Calculated properties

Calculations on Cl(S) in Ag3SbS2Se2 in #5 (1 in 8) with DFT-r2SCAN yield a lattice parameter a of 13.49 Å, a unit cell dimension b of 5.830 Å, a unit-cell edge length c of 5.915 Å, a mean distance between the dopant and its 4 nearest neighbours of 2.801 Å and a relative variation of the volume per atom of 0.641 %.